DFT results

We ran r2SCAN+rVV10 on the Fe (110)/Ta$_{2}$O$_{5}$ (110) (B-type pentoxide type) interface and found that its spacing is 1.76 Å.
When the Ba (110)/KBr (110) (rock salt type) interface is calculated with r2SCAN+rVV10, the spacing is 3.06 Å.
We ran r2SCAN+rVV10 on Pd(111) on LiNbO3(11−20) (lithium niobate structure) and found that its spacing is 1.80 Å.
We ran r2SCAN+rVV10 on the Sc (0001)/MgAl$_{2}$O$_{4}$ (001) (spinel type) interface and found that its spacing is 2.07 Å.